First-principles data

Zn$_4$MgSe$_3$Te$_2$ (R3m)
functional: PBEsol
remark: doubtful
mean electronic dielectric constant ε$_∞$: 7.548
average κ$_L$ at 300 K: 8.283 W m-1 K-1
κ$_{lat}$ ⊥ c at 300 K: 9.589 W m-1 K-1
κ$_L$,c(300 K): 5.671 W m-1 K-1
κ$_l$,avg (300 K, no isotope scattering): 8.586 W m-1 K-1
long-wavelength index of refraction (isotropic average): 2.747

FeNb$_2$ (P-3m1), at 2.5 GPa
functional: SevenNet-l3i5 (machine-learned potential)
remark: doubtful: it relaxed to a cell whose proportions differ from the given one's by over 8%; without LO-TO splitting
ω$_{max}$(Γ): 347 cm-1

Al$_5$Rh$_4$Nb (P4/mmm)
functional: MACE-MPA-0 (machine-learned potential)
second-order elastic constant C$_{44}$: 116.6 GPa
Poisson's ratio (Voigt–Reuss–Hill average): 0.291
longitudinal sound velocity v$_l$ (polycrystalline): 6.431 km s⁻¹
v$_t$ (polycrystal): 3.491 km s⁻¹
elastic-constant Debye temperature T$_D$: 479.7 K

AgMoTiHf (P4mm)
functional: PBEsol
frequency of the lowest Γ-point optical mode (negative values denote imaginary frequencies): 98.39 cm-1

Sr$_3$Ba$_3$P$_3$I$_2$Cl (Cm)
functional: r2SCAN
mean electronic dielectric constant ε$_∞$: 5.069
long-wavelength index of refraction (isotropic average): 2.251

Te$_2$As$_2$S (R-3m), at 4 GPa
functional: TASK
calculated band gap: 0.42 eV

RuPd5 (P-62m)
functional: LDA
atomic volume: 14.0 Å³/atom

GaAl$_2$Ag$_3$O$_6$ (C2/m)
functional: r2SCAN+D3(BJ)
heat of formation: -1.95 eV per atom